Computed values

(0001) surface of α-quartz SiO2 with 9.7 F per nm², etch step (*O)2SiF2 + Cl(g) → (*O)SiClF2 + *O• (Cl• breaking the Si-O back bond, from the Si side), 1.44 nm² surface cell; RPBE//r²SCAN+rVV10 (remark: r2SCAN+rVV10 missed its lab check on barriers; semilocal DFT tends to lower or remove radicals' barriers); barrier height measured from the adsorbed state 1.28 eV; reverse barrier 0.17 eV; maximum energy climb along the reaction path, from any state to a later one 1.37 eV